Computed values

GaN, iron-vacancy pair (Fe_Ga–V_N), spin state with total moment 5 μB for defect charge +3 and 4 μB for defect charge +2, metastable form of the defect at charge +3 by HISS + one-dimensional multiphonon theory with HSE06 coupling (remark: the repulsion is overstated; depends on where the coupling is taken; such values missed their lab check badly, and real capture can be far faster) => direct multiphonon hole capture cross-section at room temperature, charge state +2 4e-21 cm²
monoclinic HfO2 (space group P21/c), C on O's site next to La on Hf's site, on the O site with 3 Hf neighbours at a mean 2.08 Å, net spin 1 μB at charge +2 and 2 μB at charge +1, in a metastable form at charge +1 by HISS + one-dimensional multiphonon theory with HSE06 coupling (remark: it has rearranged away from the named sites; one charge is never the lowest (negative U); other routes probably dominate; such values missed their lab check badly, and real capture can be far faster) => electron-capture cross section of the +2 charge state at room temperature, direct multiphonon process 1.5e-15 cm²
monoclinic ZrO2, carbon interstitial, spin state with total moment 0 μB for defect charge 0 and 1 μB for defect charge -1, metastable form of the defect at charge 0 by HISS + one-dimensional multiphonon theory with HSE06 coupling (remark: one charge is never the lowest (negative U); a lower electronic state was found; such values missed their lab check badly, and real capture can be far faster) => electron-capture cross section of the 0 charge state at room temperature, direct multiphonon process 6.2e-15 cm²
MgO, silver dopant on a magnesium site, N↑ − N↓ equivalent to 1 μB at q = +2 and 2 μB at q = +1 by HSE06 + one-dimensional multiphonon theory (remark: the carrier changes its orbital on the way; other routes probably dominate; depends on where the coupling is taken; such values missed their lab check badly, and real capture can be far faster) => direct multiphonon hole capture cross-section at room temperature, charge state +1 4.7e-23 cm², direct multiphonon hole capture cross-section at 150 K, charge state +1 3.1e-24 cm², direct multiphonon hole capture cross-section at 450 K, charge state +1 2.4e-22 cm², hole capture coefficient Cp at room temperature by direct multiphonon capture, initial charge state +1 3.6e-16 cm³/s, activation energy of the hole capture cross section near 300 K for charge state +1 0.11 eV
ZnGaInO4 (space group P2/m), tungsten-oxygen pair (W_In–O_i), cation-ordered structure, In site coordinated by 6 O, average distance 2.19 Å, total magnetic moment 0 μB for q = +3 and 1 μB for q = +2, metastable configuration for q = +2 by r2SCAN + one-dimensional multiphonon theory with HSE06 coupling (remark: one charge is never the lowest (negative U); such values missed their lab check badly, and real capture can be far faster) => electron-capture cross section of the +3 charge state at room temperature, direct multiphonon process 1.6e-14 cm²
beta-Si3N4 (space group P6_3/m), hafnium-oxygen pair (Hf_Si–O_i), N↑ − N↓ equivalent to 0 μB at q = 0 and 1 μB at q = -1 by r2SCAN + one-dimensional multiphonon theory with HSE06 coupling (remark: a lower electronic state was found; one charge is never the lowest (negative U); the carrier changes its orbital on the way; one vibration describes it poorly; from an extrapolated curve; other routes probably dominate; such values missed their lab check badly, and real capture can be far faster) => electron-capture cross section of the 0 charge state at room temperature, direct multiphonon process 3.5e-17 cm²
C (space group Fd-3m), substitutional palladium, N↑ − N↓ equivalent to 3 μB at q = -1 and 2 μB at q = -2 by HSE06 + one-dimensional multiphonon theory (remark: such values missed their lab check badly, and real capture can be far faster) => electron-capture cross section of the -1 charge state at room temperature, direct multiphonon process 2.1e-19 cm², electron-capture cross section of the -1 charge state at 150 K, direct multiphonon process 2.8e-20 cm², electron-capture cross section of the -1 charge state at 450 K, direct multiphonon process 4.9e-19 cm², direct multiphonon rate coefficient for electron capture at room temperature into the defect with initial charge q = -1 3.5e-12 cm³/s, apparent activation energy for thermally activated electron capture, from σn(T) near 300 K, capture at charge -1 0.06 eV
zinc-blende ZnS (space group F-43m), phosphorus dopant on a sulfur site, N↑ − N↓ equivalent to 1 μB at q = +2 and 0 μB at q = +1 by HSE06 + one-dimensional multiphonon theory (remark: one charge is never the lowest (negative U); such values missed their lab check badly, and real capture can be far faster) => direct multiphonon hole capture cross-section at room temperature, charge state +1 2e-19 cm², direct multiphonon hole capture cross-section at 150 K, charge state +1 4.8e-22 cm², direct multiphonon hole capture cross-section at 450 K, charge state +1 1.9e-18 cm², hole capture coefficient Cp at room temperature by direct multiphonon capture, initial charge state +1 2.3e-12 cm³/s, activation energy of the hole capture cross section near 300 K for charge state +1 0.17 eV
beta-Ga2O3 (space group C2/m), bismuth dopant on a gallium site, at the Ga site with 6 O neighbors (average distance 2.00 Å), spin moment 1 μB in the +1 charge state and 0 μB in the 0 charge state by HISS + one-dimensional multiphonon theory with HSE06 coupling (remark: the host also self-traps holes; such values missed their lab check badly, and real capture can be far faster) => direct multiphonon hole capture cross-section at room temperature, charge state 0 6.8e-23 cm²
wurtzite ZnO (space group P63mc), Ni on Zn's site, net spin 3 μB at charge +1 and 2 μB at charge 0 by HSE06 + one-dimensional multiphonon theory (remark: from an extrapolated curve; such values missed their lab check badly, and real capture can be far faster) => direct multiphonon hole capture cross-section at room temperature, charge state 0 4.2e-15 cm², direct multiphonon hole capture cross-section at 150 K, charge state 0 6.1e-15 cm², direct multiphonon hole capture cross-section at 450 K, charge state 0 3.2e-15 cm², hole capture coefficient Cp at room temperature by direct multiphonon capture, initial charge state 0 3.7e-08 cm³/s, activation energy of the hole capture cross section near 300 K for charge state 0 -0.02 eV
4H-SiC (space group P63mc), Si on C's site next to a vacancy of C, on the hexagonal site of C and the quasi-cubic site of C, net spin 1 μB at charge +1 and 0 μB at charge 0, in a metastable form at charge +1 by r2SCAN + one-dimensional multiphonon theory with HSE06 coupling (remark: other routes probably dominate; such values missed their lab check badly, and real capture can be far faster) => electron-capture cross section of the +1 charge state at room temperature, direct multiphonon process 1.2e-18 cm²
low quartz (SiO2), germanium-vacancy pair (Ge_Si–V_O), spin state with total moment 1 μB for defect charge +1 and 0 μB for defect charge 0, metastable form of the defect at charge +1 by HISS + one-dimensional multiphonon theory with HSE06 coupling (remark: one charge is never the lowest (negative U); such values missed their lab check badly, and real capture can be far faster) => direct multiphonon hole capture cross-section at room temperature, charge state 0 2.6e-15 cm²
AlN, osmium dopant on an aluminum site, N↑ − N↓ equivalent to 2 μB at q = -1 and 3 μB at q = -2 by HSE06 + one-dimensional multiphonon theory (remark: a lower electronic state was found; the carrier changes its orbital on the way; one vibration describes it poorly; such values missed their lab check badly, and real capture can be far faster) => electron-capture cross section of the -1 charge state at room temperature, direct multiphonon process 4.2e-17 cm², electron-capture cross section of the -1 charge state at 150 K, direct multiphonon process 5.7e-18 cm², electron-capture cross section of the -1 charge state at 450 K, direct multiphonon process 9.8e-17 cm², direct multiphonon rate coefficient for electron capture at room temperature into the defect with initial charge q = -1 8.9e-10 cm³/s, apparent activation energy for thermally activated electron capture, from σn(T) near 300 K, capture at charge -1 0.06 eV
rutile (TiO2), gold dopant on a titanium site, N↑ − N↓ equivalent to 0 μB at q = -1 and 1 μB at q = -2 by DD-r2SCAN + one-dimensional multiphonon theory with HSE06 coupling (remark: depends on the cell's size; the host also self-traps holes; a lower state was found; other routes probably dominate; depends on where the coupling is taken; such values missed their lab check badly, and real capture can be far faster) => direct multiphonon hole capture cross-section at room temperature, charge state -2 1.5e-23 cm²
ordered Hf0.5Zr0.5O2 (space group Pc), nitrogen interstitial, N↑ − N↓ equivalent to 0 μB at q = -1 and 1 μB at q = -2 by HISS + one-dimensional multiphonon theory with HSE06 coupling (remark: one charge is never the lowest (negative U); the host also self-traps holes; other routes probably dominate; such values missed their lab check badly, and real capture can be far faster) => direct multiphonon hole capture cross-section at room temperature, charge state -2 1.2e-21 cm²
corundum (Al2O3), tungsten interstitial, N↑ − N↓ equivalent to 2 μB at q = +2 and 1 μB at q = +1 by r2SCAN + one-dimensional multiphonon theory with HSE06 coupling (remark: from an extrapolated curve; other routes probably dominate; depends on where the coupling is taken; such values missed their lab check badly, and real capture can be far faster) => electron-capture cross section of the +2 charge state at room temperature, direct multiphonon process 9.8e-18 cm²
Si, aluminum-aluminum pair (Al_Si–Al_Si), N↑ − N↓ equivalent to 1 μB at q = -1 and 0 μB at q = -2 by HISS + one-dimensional multiphonon theory with HSE06 coupling (remark: the pair isn't bound at some charges; other routes probably dominate; such values missed their lab check badly, and real capture can be far faster) => electron-capture cross section of the -1 charge state at room temperature, direct multiphonon process 5.1e-21 cm²
diamond-cubic Ge (space group Fd-3m), As on Ge's site next to C on Ge's site, net spin 0 μB at charge +1 and 1 μB at charge 0 by HISS + one-dimensional multiphonon theory with HSE06 coupling (remark: a lower electronic state was found; the pair isn't bound at some charges; one vibration describes it poorly; other routes probably dominate; such values missed their lab check badly, and real capture can be far faster) => direct multiphonon hole capture cross-section at room temperature, charge state 0 1.1e-20 cm²
tetragonal TiSrO3 (space group I4/mcm), titanium-site vacancy, spin state with total moment 1 μB for defect charge -1 and 0 μB for defect charge -2, metastable form of the defect at charge -1 by r2SCAN + one-dimensional multiphonon theory with HSE06 coupling (remark: one charge is never the lowest (negative U); one charge would lose its carrier to a band; depends on the cell's size; may include a distortion of the host itself; such values missed their lab check badly, and real capture can be far faster) => electron-capture cross section of the -1 charge state at room temperature, direct multiphonon process 1.9e-18 cm²
BN (space group F-43m), C on N's site, net spin 0 μB at charge +1 and 1 μB at charge 0 by HISS + one-dimensional multiphonon theory with HSE06 coupling (remark: near or past the s-wave limit, so it only shows fast capture; such values missed their lab check badly, and real capture can be far faster) => direct multiphonon hole capture cross-section at room temperature, charge state 0 4.1e-14 cm²
zinc-blende GaAs (space group F-43m), N on As's site next to interstitial H, net spin 1 μB at charge 0 and 0 μB at charge -1, in a metastable form at charge -1 by HISS + one-dimensional multiphonon theory with HSE06 coupling (remark: such values missed their lab check badly, and real capture can be far faster) => electron-capture cross section of the 0 charge state at room temperature, direct multiphonon process 1.6e-14 cm²
alpha-BeO, boron dopant on a beryllium site, spin state with total moment 1 μB for defect charge -2 and 0 μB for defect charge -3, metastable form of the defect at charge -3 by HSE06 + one-dimensional multiphonon theory (remark: it has rearranged away from the named sites; one charge is never the lowest (negative U); the repulsion is overstated; depends on where the coupling is taken; such values missed their lab check badly, and real capture can be far faster) => electron-capture cross section of the -2 charge state at room temperature, direct multiphonon process 2.9e-21 cm², electron-capture cross section of the -2 charge state at 150 K, direct multiphonon process 4.3e-23 cm², electron-capture cross section of the -2 charge state at 450 K, direct multiphonon process 2.2e-20 cm², direct multiphonon rate coefficient for electron capture at room temperature into the defect with initial charge q = -2 4.4e-14 cm³/s, apparent activation energy for thermally activated electron capture, from σn(T) near 300 K, capture at charge -2 0.14 eV
cubic In2O3, titanium-vacancy pair (Ti_In–V_In), 6-fold O-coordinated In site (mean distance 2.18 Å) and 6-fold O-coordinated In site (mean distance 2.19 Å), total magnetic moment 1 μB for q = -1 and 0 μB for q = -2, metastable configuration for q = -1 by HSE06 + one-dimensional multiphonon theory (remark: one charge is never the lowest (negative U); the carrier changes its orbital on the way; such values missed their lab check badly, and real capture can be far faster) => electron-capture cross section of the -1 charge state at room temperature, direct multiphonon process 2.1e-17 cm², electron-capture cross section of the -1 charge state at 150 K, direct multiphonon process 1e-17 cm², electron-capture cross section of the -1 charge state at 450 K, direct multiphonon process 2.6e-17 cm², direct multiphonon rate coefficient for electron capture at room temperature into the defect with initial charge q = -1 5.2e-10 cm³/s, apparent activation energy for thermally activated electron capture, from σn(T) near 300 K, capture at charge -1 0.02 eV